| Compound | Space group | System | Theory | Remark | Mean electron effective mass [electron masses] |
|---|---|---|---|---|---|
| Sb2OS2 | C2/m, #12 | - | r2SCAN+D3(BJ) | - | 0.39 |
| CsKCa2P2 | P4mm, #99 | - | MVS | doubtful | 0.36 |
| InAl4As4Sb | I-4m2, #119 | - | vdW-DF3-opt1 | - | 0.08 |
| C4H5N3O2 | P1, #1 | at 4 GPa | rVV10 | doubtful: it relaxed to a cell whose proportions differ from the given one's by over 8% | 2.37 |
| RbZnSeH | R-3m | - | PBEsol | - | 0.18 |
| HfZrSi2O8 | Pm, #6 | on the lattice of HfZrTi2O8 | MS2 | doubtful | 2.25 |
| Ca2GeO4 | Ama2, #40 | on the lattice of Sr2GeO4 | r2SCAN | - | 0.41 |
| Cs6TeSO8F2 | F-43m, #216 | -3% biaxial strain in the (111) plane | PBEsol | - | 0.88 |
| In2GaAlP4 | R3m, #160 | -0.8% biaxial strain in the (0001) plane | r2SCAN | - | 0.14 |
| Mg2MnSe3 | Imm2, #44 | at 4 GPa | LDA | - | 1.73 |
| Ca5P8 | C2/m, #12 | +2% biaxial strain in the (001) plane, other dimensions held | MVS | - | 0.51 |
| BSiPN4 | R3, #146 | - | r2SCAN | - | 1.56 |
| RbCrTe2O8 | P-3, #147 | - | r2SCAN+SOC | - | 0.61 |
| La2YCu3O6 | C2/m | +3% biaxial strain in the (001) plane | r2SCAN | doubtful | 0.72 |
| Rb2AsGeH | P21/m | - | r2SCAN | - | 0.21 |
| InGaSSe | P6_3mc, #186 | - | vdW-DF-cx | - | 0.14 |
| InGeP | P3m1, #156 | on the lattice of AlGeP | r2SCAN | - | 0.10 |
| SbB3N4 | Cm, #8 | on the lattice of AlB3N4 | HSE06 | - | 0.59 |
| AgCd2GaS4 | Pmn21 | -4.5% biaxial strain in the (001) plane | PBEsol | - | 0.12 |
| GaAlP2 | P3m1, #156 | +2% biaxial strain in the (0001) plane | LDA | - | 0.15 |
| Pb4GeSe3Te2 | R-3m | on the lattice of Pb4SnSe3Te2 | HSE06 | - | 0.17 |
| In4Al2P3As3 | P3m1, #156 | on the lattice of In4Ga2P3As3 | PBEsol | - | 0.05 |
| C20H28S4 | P-1 | - | rVV10 | doubtful: the cell isn't fully relaxed | 1.40 |
| HfZr2S3Se3 | R3 | -1.5% uniaxial strain along [11-20], other dimensions held | rev-vdW-DF2 | doubtful | 0.48 |
| KZnAs | P6_3/mmc, #194 | - | TASK | - | 0.11 |
| C10H7N3 | P-1, #2 | -1.2% biaxial strain in the (010) plane | rVV10 | doubtful | 3.07 |
| Pb2MgSi2O7 | P-421m | - | PBEsol | - | 0.38 |
| rhombohedral perovskite KNbO3 | - | -3% biaxial strain in the (11-20) plane | r2SCAN | - | 0.48 |
| AlInSi2S6 | P312, #149 | - | HSE03 | - | 0.26 |
| Pb2HgZn2Te5 | R3m, #160 | - | AK13 | doubtful | 0.29 |
| double perovskite Sr2AlTaO6 | Fm-3m | +1% biaxial strain in the (110) plane | r2SCAN | - | 0.86 |
| Si3CO8 | C2, #5 | - | PBEsol+D3(BJ) | - | 0.60 |